Simulation summary

At the HSE level, a carbon substitutional on aluminum in aluminum nitride (charge -2, spin 1/2, about Cs symmetry, nucleus: Al with 4 N at 1.88 to 1.95 Å, 3.15 Å from the atom with the most spin, mean of 2 alike) (remark: this charge is never the stable one) shows a quadrupole coupling eQVzz/h of ²⁷Al of -3.66 MHz, a field-gradient asymmetry η of 0.22, a net spin on the atom (in its Voronoi cell) of 0.013 electrons, a net s spin on the atom (in its PAW sphere) of 0.005 electrons, a net p spin on the atom (in its PAW sphere) of 0.005 electrons and a net d spin on the atom (in its PAW sphere) of 0.001 electrons. At the HSE level, a vacancy on the aluminum sublattice in alpha-aluminum oxide (space group R3̄c) (charge -2, spin 1/2, about C1 symmetry, nucleus: Al with 6 O at 1.86 to 1.94 Å, 1.89 Å from the atom with the most spin) shows a quadrupole coupling eQVzz/h of ²⁷Al of -3.61 MHz, a field-gradient asymmetry η of 0.62, a net spin on the atom (in its Voronoi cell) of -0.005 electrons, a net s spin on the atom (in its PAW sphere) of -0.002 electrons, a net p spin on the atom (in its PAW sphere) of -0.004 electrons and a net d spin on the atom (in its PAW sphere) of -0.001 electrons.